Simulation summary

Compound, Case, Method, Remark, Molar entropy of sublimation at T = 298 K and p = 1 bar [J/(mol K)]
sublimation Al2(OtBu)6(s) → Al2(OtBu)6(g), "molecular crystal, space group P-1, 1 formula unit per primitive cell, hypothetical packing copied from the In analogue, an ordered model of a disordered crystal", rev-vdW-DF2, "this method missed its lab check on differences between like compounds; probably too high, as the crystal has no thermal expansion or disorder", 261
RhF6 as a crystalline solid, "molecular crystal, space group Pnma, 4 formula units per primitive cell, hypothetical packing copied from the Ir analogue", rev-vdW-DF2, "this method missed its lab check on differences between like compounds; probably too high, as the crystal has no thermal expansion or disorder", 147
solid Co(C5H5)2, "molecular crystal, space group P21/c, 2 formula units per primitive cell, hypothetical packing copied from the Fe analogue", rev-vdW-DF2, "this method missed its lab check on differences between like compounds; probably too high, as the crystal has no thermal expansion or disorder; the crystal's vibrations may need more k-points", 182
solid C8H12O8Si (SMILES CC(=O)O[Si](OC(C)=O)(OC(C)=O)OC(C)=O), "molecular crystal in the P-421c structure, primitive cell of 2 formula units", rev-vdW-DF2, "this method missed its lab check on differences between like compounds; probably too high, as the crystal has no thermal expansion or disorder", 263
sublimation Al2(dmae)2(Me)4(s) → Al2(dmae)2(Me)4(g), "molecular crystal, space group Pccn, 4 formula units per primitive cell, hypothetical packing copied from the In analogue", rev-vdW-DF2, "this method missed its lab check on differences between like compounds; probably too high, as the crystal has no thermal expansion or disorder", 237
solid Zn(tBu)2, "molecular crystal, space group Pnma, 4 formula units per primitive cell", rev-vdW-DF2, "this method missed its lab check on differences between like compounds; probably too high, as the crystal has no thermal expansion or disorder; a very soft mode may overstate the entropy and pressure", 193
solid C12H28O4Si (SMILES CC(C)O[Si](OC(C)C)(OC(C)C)OC(C)C), "molecular crystal, space group I41/a, 2 formula units per primitive cell", rev-vdW-DF2, "this method missed its lab check on differences between like compounds; probably too high, as the crystal has no thermal expansion or disorder", 267